Task: estimate the B2GP-PLYP-D3(BJ)//ωB97X-D3(BJ) result for the gas-phase dissociative ionization e⁻ + Ti(SiMe3)(OMe)3 → Ti(SiMe3)(OMe)2⁺ (rearranged) + OCH3 + 2 e⁻ (remark: not checked against measurements).
Answer: thermochemical onset at 0 K 10.35 eV

Q: What does r2SCAN ΔSCF give for magnesium substituting for silicon adjacent to a carbon antisite on the silicon site (Mg<sub>Si</sub>–C<sub>Si</sub>) in 4H-carborundum (space group P6<sub>3</sub>mc) (4H polytype, charge -2, on the Si site with 4 C at 1.88 to 1.89 Å, atom: C with 4 C at 1.59 to 1.71 Å, part of the defect) (remark: such values missed their lab check)?
A: The C 1s BE shift referenced to the mean over C sites in the pristine host is 2.49 eV, the initial-state component of the C 1s XPS chemical shift, referenced to the mean of all carbon sites in the defect-free crystal is 2.65 eV and the ΔE<sub>B</sub>(C 1s) due to final-state effects (vs. site-averaged C in the pristine host) is -0.16 eV.